First-principles data

Li2PdH4 (I4/mmm, no. 139) | DFT-PBE | C33: 66.82 GPa | C44: 2.97 GPa | VRH Poisson's ratio: 0.336
Th4AsP3Te4 (I-42m, no. 121) | SevenNet-l3i5 (machine-learned potential) | Hill-averaged shear modulus GH: 21.45 GPa | E_Hill: 58.59 GPa | highest zone-center phonon frequency of the computed cell: 275.4 1/cm | VRH Poisson's ratio: 0.365 | polycrystalline longitudinal elastic wave velocity vl: 3.487 km s⁻¹ | speed of sound (shear waves, polycrystal): 1.605 km s⁻¹
Hf2TiS6 (C2/m, no. 12), 2D sheet, 2 layers | PBE+D3(BJ) | CBM effective mass: 0.54 m0
WMoGe2Si2 (Amm2), neutral W-on-Mo antisite, 36-atom cell, from the pure elements | DFT-PBEsol (remark: doubtful: it includes the strain energy of another functional's geometry) | E_form: 0.56 eV